Mo on C's site in C (Fd-3m) (charge 0, spin 1, about Td symmetry, nucleus: C with 4 C at 1.54 to 1.56 Å, 2.96 Å from the atom with the most spin, mean of 12 alike) was studied in HSE06 hybrid DFT, where its smallest-magnitude principal value of the ¹³C hyperfine tensor equals -0.73 MHz, its intermediate-magnitude principal value of the ¹³C hyperfine tensor equals -0.83 MHz, its A(¹³C) principal value (largest in magnitude) equals 1.30 MHz and its core-polarization correction to the ¹³C Fermi-contact hyperfine coupling equals 0.14 MHz.